At the optB86b-vdW level, a (0001)-oriented film of RuIr2Co2 (about 10 Å thick (on the ordered crystal's own axes), with Rh for the outermost Ir) shows a work function Φ of 5.35 eV.

At the HSE06 level, a (11-20)-oriented InGa4Bi surface (P6/mmm) (9.5 Å film) (remark: doubtful) shows a mean density of states in a window of roughly ±0.2 eV centred on E_F of 0.304 states/eV per atom.

At the PBEsol level, the point defect Ga(Pt) in HfRhPtZn (I-4m2) (1 in 8) shows a substitutional energy of 1.86 eV.

At the HSE06 level, a (001)-oriented Ba2SnBi2 surface (Immm) (5.1 Å film) shows a mean density of states in a window of roughly ±0.2 eV centred on E_F of 0.857 states/eV per atom.